Simulation summary

When GeMgO6Sc2 in No. 148 is calculated with DFT-r2SCAN, the ΔH_f is -3.0 eV per atom.
When Mg6ZnGa in I4/mmm is calculated with DFT-PBEsol, the ΔH_f is 0.0 eV per atom.
We ran vdW-DF3-opt1 on Al3NbTi2 in No. 187 (remark: doubtful: it includes the strain energy of another functional's geometry) and found that its ΔH_f is -0.2 eV per atom.
We ran AM05 on HgTe2Tl2 in No. 11 (remark: doubtful: it includes the strain energy of another functional's geometry) and found that its ΔH_f is -0.1 eV per atom.